First-principles data

AgKO2 (Pmmm) was studied in N12 (remark: without LO-TO splitting), where its highest-frequency Γ mode without LO–TO splitting equals 558 cm^-1.
MoWS6 (C2/m) was studied in DFT-LDA, where its density of states N(E) averaged over approximately EF ± 0.4 eV equals 0.598 states/eV per atom, its G_VRH equals 50.54 GPa, its Young's modulus E in the Hill approximation equals 129.1 GPa, its highest zone-center phonon frequency of the computed cell equals 497.6 cm^-1, its Poisson's ratio (Voigt–Reuss–Hill average) equals 0.277 and its isotropic aggregate VP equals 5.500 km/s.
AsCNaO (R-3) was studied in HSE06 hybrid DFT, where its computed minimum direct band gap equals 2.468 eV.
Mg2BeZn3Te6 (P3m1) was studied in r2SCAN meta-GGA (remark: without LO-TO splitting), where its highest-frequency Γ mode without LO–TO splitting equals 458 cm^-1.